Simulation summary

With r2SCAN+rVV10, we obtain for the P6/mmm TaB2(0001)/P6_3mc AlN(11-20) interface, fit 3 a shortest interfacial contact distance of 2.21 Å and an interface dipole potential of 1.52 eV.
Calculations on a V(110)/ThO2(111) stack with r2SCAN+rVV10 yield an interfacial separation of 1.45 Å.
Calculations on the I4/mmm NbGa3(101)/P6_3/mmc BN(0001) contact with r2SCAN+rVV10 with HSE06 band edges (remark: this method failed a lab check: a barrier's change between two metals on one substrate) yield an electron injection barrier of 2.74 eV and a hole injection barrier of 2.77 eV.
With r2SCAN+rVV10 with HSE06 band edges, we obtain for a film of Fm-3m Rb2O(111) on I4/mmm Na2HgO2(110), fit 4 a ΔEv (film relative to the substrate) of 2.13 eV and a ΔEc (film relative to the substrate) of 2.09 eV.
With r2SCAN+rVV10, we obtain for P63/mmc Ti2GaC(10-10) on P42/mnm SnO2(110) a shortest interfacial contact distance of 1.89 Å and an interface dipole potential of -1.96 eV.
Calculations on P4/mmm TiAl(101) on Pna21 BeSiN2(010) with r2SCAN+rVV10 (remark: this method failed a lab check: work of separation) yield an ideal work of separation (W_sep) of 2.38 J m⁻².
With r2SCAN+rVV10 with HSE06 band edges, we obtain for a film of Fm-3m KF(100) on Pmc2_1 AlGaN2(100) [wurtzite (11-20)] a ΔEv (film relative to the substrate) of -6.31 eV and a ΔEc (film relative to the substrate) of -2.30 eV.
With r²SCAN, we obtain for FeCo3Si8 [Pm-3m, no. 221] a calculated band gap Eg of 0.00 eV.
With r2SCAN+rVV10, we obtain for the P6_3/mmc C(0001)/P4/nmm Ta2Se(001) interface an ideal work of separation (W_sep) of 0.399 J m⁻², a shortest interfacial contact distance of 3.37 Å and a work function of the film minus that of the substrate of 0.596 eV.
With r2SCAN+rVV10, we obtain for Pm-3m KZnF3(100) on Pnma Sb2Se3(100), fit 2 an ideal work of separation (W_sep) of 0.338 J m⁻², a shortest interfacial contact distance of 2.54 Å and an interface dipole potential of 0.309 eV.
With r²SCAN, we obtain for Ta4Ni2O [Fd-3m, no. 227] a formation energy per atom of -0.76 eV atom⁻¹.
With r2SCAN+rVV10, we obtain for the Pca2_1 ZrO2(100)/P2_12_12_1 GeF2(100) interface an ideal work of separation (W_sep) of 0.879 J m⁻², a shortest interfacial contact distance of 1.88 Å and an interface dipole potential of -0.233 eV.
Calculations on LaY2BiTa2O12 [C2/c, no. 15] with r²SCAN yield an ion-clamped dielectric constant (r²SCAN) of 4.57.
With r2SCAN+rVV10 with HSE06 band edges, we obtain for a film of Fm-3m SrF2(111) on P-3m1 SnS2(0001) a ΔEv (film relative to the substrate) of -1.96 eV and a ΔEc (film relative to the substrate) of 4.83 eV.
Calculations on the Ga0.5In0.5Sb/AlSb0.875As0.125 interface, strained to In0.25Al0.75Sb (001) with HSE06 + spin-orbit coupling yield a ΔEc (second layer relative to the first layer) of 0.535 eV, a ΔEv (first layer relative to the second layer) of 0.440 eV, a calculated energy gap of the first layer of 0.271 eV and a calculated energy gap of the second layer of 1.25 eV.
Calculations on the Fm-3m Al(111)/P6_3mc AlN(11-20) contact with r2SCAN+rVV10 with HSE06 band edges (remark: this method failed a lab check: a barrier's change between two metals on one substrate) yield an electron injection barrier of 2.36 eV and a hole injection barrier of 3.28 eV. When Al on AlN is measured, the Schottky barrier for electrons is 1.76 eV (film).
With r2SCAN+rVV10 with HSE06 band edges, we obtain for a BiI3/Sb2Te3 heterobilayer (remark: this method failed a lab check: barrier for holes) a ΔEv (bottom layer relative to the top layer) of 1.62 eV.
With r2SCAN+rVV10, we obtain for the P6_3/mmc Ta2AlC(0001)/P6_3mc AlN(0001)B interface, fit 2 a shortest interfacial contact distance of 2.07 Å and an interface dipole potential of -0.203 eV.
Calculations on the Pb0.5Ba0.5TiO3/KNb0.5Ta0.5O3 interface, strained to Pb0.5Ba0.5TiO3 (001) with a dielectric-dependent hybrid + spin-orbit coupling (remark: this method failed a lab check: barrier for electrons) yield a ΔEc (second layer relative to the first layer) of -0.149 eV.
With r2SCAN with HSE06 band edges, we obtain for the PtSi/InAlP2(001) contact (remark: this method failed a lab check: a barrier's change between two contacts on one III–V crystal; this method failed a lab check: a barrier's change between two nitrides or other such compounds on Si or Ge) an electron injection barrier of 1.28 eV and a hole injection barrier of 0.952 eV.
With r2SCAN+rVV10, we obtain for Cr(110) on Nb2C(0001) (anti-CdI2 structure) a separation work of 5.05 J m⁻², an effective work of adhesion min(W_sep, 2γ_metal) of 5.05 J m⁻² and an interfacial separation of 2.39 Å.
Calculations on tellurium(VI) oxide [Im-3, no. 204] with r2SCAN+rVV10 yield a bulk elastic modulus of 137 GPa.
With r2SCAN+rVV10 with HSE06 band edges, we obtain for a film of P3_121 AlPO4(10-10) on Cmc2_1 Zn2PN3(100) a ΔEv (film relative to the substrate) of -6.86 eV and a ΔEc (film relative to the substrate) of -3.23 eV.
Calculations on the P4_2/mnm SnO2(100)/I4/mmm Ba2ZrO4(001) interface, fit 2 with r2SCAN+rVV10 yield an ideal work of separation (W_sep) of 0.467 J m⁻², a shortest interfacial contact distance of 2.77 Å and an interface dipole potential of 1.74 eV.